Compound, Symmetry, Case, Method, Cubic forces at classical thermal displacements percent of harmonic, Four phonon percent of heat carrying phonons scattering, Tunnelling percent of conductivity
ScMoO4, #60, at T = 600 K, r²SCAN+U, 21, 7, 26
LaY3S6, #11, at T = 600 K, DFT-r2SCAN, 24, 8, 17
LaGeBO5 (lanthanum borogermanate), #144, at T = 300 K, DFT-r2SCAN, 14, 9, 14
Ba2HOBr, P3m1, at 600 K, r²SCAN+rVV10, 29, 19, 7
X2-erbium monosilicate, -, at T = 300 K, DFT-r2SCAN, 14, 8, 10
BaGa4O7, #31, at T = 300 K, DFT-r2SCAN, 17, 16, 24
full-Heusler Fe2NbAl, #225, at T = 300 K, DFT-r2SCAN, 9, 5, 0.00
Mg2RhIrO8, #65, at T = 600 K, DFT-r2SCAN, 21, 10, 4